A beryllium–gallium defect pair (Be(Si)–Ga(Si)) in 4H-carborundum (4H polytype, charge 0, spin 1/2, on the hexagonal site of Si and the hexagonal site of Si, about C1 symmetry, nucleus: Si with 4 C at 1.85 to 1.91 Å, 1.85 Å from the atom with the most spin) was studied in HSE06 (remark: not fully relaxed; probably depends on the cell's size; the isotropic part lacks core polarization), where its isotropic HFCC of ²⁹Si equals 14.6 MHz and its ²⁹Si dipolar hyperfine coupling T (A∥ = a_iso + 2T) equals -0.83 MHz.